compound	symmetry	functional	phonon free energy at 50 K [meV per atom]	phonon free energy at 100 K [meV per atom]	phonon free energy at 200 K [meV per atom]	phonon free energy at 298 K [meV per atom]	phonon free energy at 600 K [meV per atom]	phonon free energy at 1000 K [meV per atom]
ScPdGa	Pnma	r²SCAN	28	23	2	-30	-172	-419
CrON	C2/m	r²SCAN	90	90	86	77	18	-112